DFT results

Li3RhPa2Se6 (space group C2/m) by r2SCAN meta-GGA -> saturation magnetization 0.091 T, DOS spin polarization at EF 100 %
Y₁₁Au₄In₉ (space group Cmmm, #65) by r2SCAN meta-GGA -> saturation magnetization 0.006 T, DOS spin polarization at EF -3 %
Ba₅V₅O₁₄ (space group P1, #1) by r2SCAN+U -> saturation magnetization 0.24 T, DOS spin polarization at EF 100 %
Hf₃VFe₈ (space group R3m, #160) by r2SCAN meta-GGA -> saturation magnetization 0.96 T, DOS spin polarization at EF -27 %
NaCdPuCl₆ (space group P3̄1c, #163) by r2SCAN+U -> saturation magnetization 0.23 T
Rb3ScNp2Te6 (space group C2/m) by r2SCAN+rVV10 -> saturation magnetization 0.21 T
Co₂Ni₅Rh (space group Pbam, #55) by r2SCAN meta-GGA -> saturation magnetization 1.13 T, DOS spin polarization at EF -68 %
CrFe₂Rh₃ (space group Cmmm, #65) by r2SCAN meta-GGA -> saturation magnetization 1.29 T, DOS spin polarization at EF -15 %
Fe₂Ni₆Rh (space group C2/m, #12) by r2SCAN meta-GGA -> saturation magnetization 1.29 T, DOS spin polarization at EF -62 %
Cs₃LiCu₂Br₈ (space group P3̄m1, #164) by r2SCAN+rVV10 -> saturation magnetization 0.051 T, DOS spin polarization at EF -100 %
AgMn₂Se₄ (space group P2/m, #10) by r2SCAN meta-GGA -> saturation magnetization 0.53 T, DOS spin polarization at EF 100 %
C15 TiFe2 (space group Fd-3m) by r2SCAN meta-GGA -> saturation magnetization 0.99 T, DOS spin polarization at EF 6 %
MnRhSn (space group P6₃/mmc, #194) by r2SCAN meta-GGA -> saturation magnetization 0.96 T, DOS spin polarization at EF 4 %
HfTi5In7 (space group Imm2) by r2SCAN meta-GGA -> saturation magnetization 0.18 T, DOS spin polarization at EF -1 %
Cs₂LiCeF₆ (space group Fm3̄m, #225) by r2SCAN+U -> saturation magnetization 0.065 T
Co₃(C₄O₄)₂(OH)₂ (space group C2/m, #12) by r2SCAN meta-GGA -> saturation magnetization 0.32 T
CsRbEu₂Sb₂ (space group P4mm, #99) by r2SCAN+rVV10 -> saturation magnetization 0.62 T
Y₆CoIn₂ (space group Imm2, #44) by r2SCAN meta-GGA -> saturation magnetization 0.094 T, DOS spin polarization at EF 72 %
Rb₃GdSb₂O₆ (space group P3̄m1, #164) by r2SCAN meta-GGA -> saturation magnetization 0.33 T
SrWMnP₂ (space group I4̄m2, #119) by r2SCAN meta-GGA -> saturation magnetization 0.37 T, DOS spin polarization at EF -6 %
K₂Np₂HfSe₆ (space group C2/m, #12) by r2SCAN+rVV10 -> saturation magnetization 0.28 T
Yb6Cl13 (space group C2/c) by r2SCAN meta-GGA -> saturation magnetization 0.025 T, DOS spin polarization at EF -100 %
CeSeBr (space group P21/c) by r2SCAN+rVV10 -> saturation magnetization 0.12 T
LaNi4Pd8 (space group I4/mmm) by r2SCAN meta-GGA -> saturation magnetization 0.28 T, DOS spin polarization at EF -66 %